We ran rev-vdW-DF2 on Al(CH3CH(CH2)CH3)2(acac) adsorbed on Al/Ni-terminated NiAl(110) (acac: acetylacetonate) and found that its shortest bond from adsorbate C to surface Ni is 2.05 Å, its shortest bond from adsorbate O to surface Al is 1.86 Å, its shortest bond from adsorbate C to surface Al is 2.51 Å, its longest Al-C bond length within the adsorbate is 1.99 Å, its longest C-C bond length within the adsorbate is 1.54 Å and its longest Al-O bond length within the adsorbate is 1.90 Å.
When SiCl4 on unpassivated GaN(10-10) (molecular adsorption, coverage 1.01 nm⁻²) is calculated with HSE06-D3//r²SCAN+rVV10 (remark: not checked against measurements; at best metastable, as a reacted form is lower in r2SCAN+rVV10), the adsorption energy (negative if bound) is -0.81 eV.
We ran ωB97M-V//r²SCAN+rVV10 on SiH3(NMe2) adsorbed on bare α-quartz SiO2(0001), closed by siloxane bridges (molecular adsorption, coverage 0.70 nm⁻²) (remark: not checked against measurements) and found that its adsorption energy (negative if bound) is -0.49 eV.
When a defect-free In-O bonding site near the interface of an a-SiO2 film on a-InGaZnO4 (model 2) (0.4 Å into the amorphous SiO2 from interface 1, total charge 0, reaction: In-O + HF → In-F + H-O) is calculated with HISS (remark: one path at one site in one model; the bonds that change differ from those named; not checked against measurements), the energy of the initial state relative to the neutral site alone and HF in the gas is -0.04 eV, the energy of the transition state relative to the neutral site alone and HF in the gas is 1.49 eV and the energy of the final state relative to the neutral site alone and HF in the gas is 1.38 eV.